Computed values

Formula & Symmetry & Functional & Remark & Alloy formation enthalpy from the P4/mmm parent compounds La₂CoPdC and La₂CoAuC [meV/atom] \\
\hline
La₄Co₂PdAuC₂ & I4/mmm & PBEsol & doubtful: the cell and its end members may not have kept one structure & -0.092 \\